Q: What does rev-vdW-DF2//r²SCAN+rVV10 give for the removal of one surface atom as SiI(g) on initially bare 4H-SiC(11-20) after adsorption of 3.7 I per nm² (periodic surface cell, 1.07 nm² in area) (remark: not checked against measurements; an upper bound)?
A: The removal energy at the easiest site found, with any ligands taken from the surface is 8.06 eV.